[PBEsol ΔSCF on r2SCAN+rVV10 geometries] adsorbate-free Co (0001) facet, surface Co atom (bonded to 9 Co, and to Br and Hf of the adsorbate; 0.1 Å above the adsorbate-free surface's top heavy atom; one of 2 alike) beside intact adsorbed HfBr4, adsorption density 1.19 nm⁻² (remark: its lab check passed, but had no case like this; about the mean of a spin-split line): XPS chemical shift of Co 2p3/2 from the substrate component = -0.17 eV
[RPBE ΔSCF on r2SCAN+rVV10 geometries] bare cubic TaN(100), distorted, Co atom (bonded to 4 C, and to N and 2 Ta of the surface) of intact adsorbed CoCp2, coverage 0.65 per nm² (remark: not checked against measurements; the thin slab distorts; the surface is metastable, as it has a lower form; partly dissociated, with a bond stretched by over 18%; the slab is probably too thin, so it may be 0.4 eV off; less sure for a transition metal in a compound): core-level Co 2p3/2 binding-energy shift (relative to Co bonded to 7 C in gaseous CoCp(CO)2, after adding the adsorbate-free surface's work function) = -5.12 eV
[r2SCAN ΔSCF on r2SCAN+rVV10 geometries] clean Si-Co-Si trilayer-terminated CoSi2(111), surface Co atom (bonded to 7 Si, and to P of the adsorbate; 0.2 Å below the adsorbate-free surface's top heavy atom) beside intact adsorbed PCl3, adsorption density 0.91 nm⁻² (remark: its lab check passed, but had no case like this; at best metastable, as a reacted form is lower): XPS chemical shift of Co 2p3/2 from the substrate component = 0.20 eV, Co 2p3/2 CLS in the initial-state approximation, relative to the substrate peak = 0.38 eV, final-state contribution to the Co 2p3/2 core-level shift relative to the substrate peak = -0.18 eV